tetragonal W3ZrTi2N6 (space group P4/mmm) / PET-OMat-S (machine-learned potential) / average volume per atom: 10.4 Å3/atom
ilmenite sodium niobate / r²SCAN / computed energy band gap: 4.57 eV; vs lab value: NaNbO3 (Pbcm): band gap 3.48 eV
tetragonal Pd3FeAg2 (space group P4/mmm) / HSE06 / average DOS within approximately ±0.4 eV of the Fermi level: 0.308 states/eV per atom / degree of spin polarisation around EF: -29.76 % / largest local magnetic moment (spin contribution): 3.743 Bohr magnetons
tetragonal TaPt2Ag (space group I4/mmm) / HSEsol / average DOS within approximately ±0.2 eV of the Fermi level: 0.261 states/eV per atom / ⟨vF⟩: 2.866 10⁵ m/s
orthorhombic NbMoN (space group Pmn21) / PET-OMAD-S (machine-learned potential) / formation enthalpy: -0.78 eV per atom
TaCo2B2 (space group I4/mmm) / HSE03 / K0: 321 GPa
rhombohedral GaAlNAs (space group R3m), on the lattice of GaAlNP / r²SCAN / minimum optical phonon frequency ω_min at the Γ point (imaginary modes negative): 52.17 1/cm
cubic MnRuNiAl (space group F-43m) / PET-OMat-S (machine-learned potential) / G_VRH: 85.04 GPa / modulus of elasticity (Hill average): 222.2 GPa / elastic constant C11: 256.7 GPa / elastic constant C12: 158.3 GPa / elastic constant C44: 122.7 GPa / Poisson's ratio (Voigt–Reuss–Hill average): 0.306